First-principles data

[GGA-PBEsol] WCo3PtNi3 (space group P-4m2): ΔHf = -0.05 eV per atom
[SevenNet-0 (machine-learned potential)] PbSnHfNbO6 (space group F-43m): ΔHf = -2.21 eV per atom
[PBE+D3(BJ)] AlB5Sb6 (space group P-6m2): ΔHf = 0.97 eV per atom
[SevenNet-0 (machine-learned potential)] InAlO3 (space group R32): ΔHf = -2.23 eV per atom
[PET-OMat-S (machine-learned potential)] V2S2SeTe (space group P3m1) (remark: doubtful: it includes the strain energy of another functional's geometry): ΔHf = -0.66 eV per atom
[WC] Mn5Sn3 (space group P63/mcm) (remark: doubtful: it includes the strain energy of another functional's geometry): ΔHf = 0.22 eV per atom
[WC] LaInNi2O6 (space group R3) (remark: doubtful: it includes the strain energy of another functional's geometry): ΔHf = -1.66 eV per atom
[GGA-PBEsol] FeMnNi (space group I4mm) (remark: not the ground state; doubtful: it includes the strain energy of another functional's geometry): ΔHf = 0.07 eV per atom
[r²SCAN] ZrGe2SiO8 (space group C2/m): ΔHf = -2.46 eV per atom
[GGA-PBEsol] MnFeTi2O6 (space group R3) (remark: not the ground state): ΔHf = -2.34 eV per atom
[PET-OMAD-S (machine-learned potential)] TaMoN2 (space group P-6m2): ΔHf = -0.93 eV per atom
[PBE+D3(BJ)] TaMoS2Se2 (space group P-6m2): ΔHf = -0.85 eV per atom